Calculated properties

- NbW2S3TeSe2 (Cm): HSE06+D3(BJ) (remark: doubtful: it includes the strain energy of another functional's geometry) ΔH_mix relative to NbW2S3Te3 (Cm) and NbW2S3Se3 (Cm) 1.526 meV per atom